DFT results

With r2SCAN, we obtain for interstitial helium diffusion in Al1 C1 Ti2 (P6$_3$/mmc, hexagonal) (at the highest saddle for diffusion in three dimensions, He next to 2 Ti and 2 C) a shortest helium-titanium distance of 1.64 Å, a shortest helium-carbon distance of 1.76 Å, a He offset from the nearest ideal Ti position of 1.45 Å and a jump length of He of 6.86 Å.